Calculated properties

DFT (PBEsol) predicts that a perfect crystal of fcc Cu (pulled normal to (11-1) at 0 K with the lateral lattice held and no shear, in its smallest cell, which allows no slip, tension positive) has a σn at ε = 18% of 25.1 GPa, a σn at ε = 21% of 25.9 GPa, a σn at ε = 24% of 25.9 GPa, a σn at ε = 24.75% of 25.8 GPa, a σn at ε = 25.5% of 25.7 GPa and a σn at ε = 27% of 25.3 GPa.